Simulation summary

* HfZrO4(001) (P-1) [baddeleyite (001)]/BaF2(111) (Fm-3m) interface: r2SCAN+rVV10 ideal work of separation (W_sep) 1.05 J/m², shortest nearest-neighbor distance across the interface 2.16 Å, interface dipole potential 1.76 eV
* YPt3(110) (Pm-3m)/BiFeO3(11-20) (R3c) interface: r2SCAN+rVV10 shortest nearest-neighbor distance across the interface 2.11 Å
* crystalline W3Cr/amorphous ZrO2 interface, interfacial oxygen 4.5 nm⁻²: DFT (r2SCAN) (remark: a learned potential made the glass; this method failed its lab check) effective work function of the metal on the dielectric 4.110 eV
* Cu(111)/layered boron nitride-type BN(0001): r2SCAN+rVV10 (remark: this method failed its lab check) separation work 0.43 J/m², interfacial work of adhesion (bounded above by 2γ of the metal) 0.43 J/m², equilibrium contact angle 140 deg; vs experiment: Cu on BN (cubic): work of adhesion 0.127 J/m² (polycrystal, liquid metal, high pressure high temperature contact, from solidified droplets, wetting angle)
* I41/amd HfSiO4(101) on Pnma YF3(010): r2SCAN+rVV10 ideal work of separation (W_sep) 1.06 J/m², shortest nearest-neighbor distance across the interface 2.15 Å, interface dipole potential -0.18 eV
* GdSi2 on Si(001), with segregated Ti: DFT (r2SCAN) interface energy 0.55 J/m²
* NiSi2 contact on CdZnTe2(001): DFT (r2SCAN) interface energy 0.95 J/m²
* Fe3Si(110) (Fm-3m)/CrN(100) (Fm-3m) interface: r2SCAN+rVV10 (remark: this method failed a lab check: work of separation) ideal work of separation (W_sep) 2.65 J/m²
* β-AlIn0.25Ga0.75O3/β-Al1.5In0.5O3 on β-Al0.25Ga1.75O3(−201): a dielectric-dependent hybrid + spin-orbit coupling (remark: this method failed a lab check: barrier for holes) E_v(β-AlIn0.25Ga0.75O3) - E_v(β-Al1.5In0.5O3) -0.030 eV
* Cu(111)/YF3(111): r2SCAN+rVV10 (remark: this method failed a lab check: a work of adhesion's change between two substrates) separation work 0.54 J/m², interfacial work of adhesion (bounded above by 2γ of the metal) 0.54 J/m², equilibrium contact angle 135 deg
* BAs(110) (F-43m)/SrO2(001) (I4/mmm) interface: r2SCAN+rVV10 with HSE06 band edges E_v(BAs) - E_v(SrO2) 0.73 eV, E_c(BAs) - E_c(SrO2) -2.22 eV
* Si3Ge(210) (P-4m2) [diamond structure (310)]/FeSe2(101) (Pnnm) interface: r2SCAN+rVV10 ideal work of separation (W_sep) 1.28 J/m², shortest nearest-neighbor distance across the interface 2.29 Å, interface dipole potential 0.00 eV